Computed values

formula & space group & case & theory & density of states N(E) averaged over approximately EF ± 0.2 eV [states/eV per atom] \\
\hline
CSi7 & C2/m & (100) surface, 11.2 Å film & vdW-DF-cx & 0.343 \\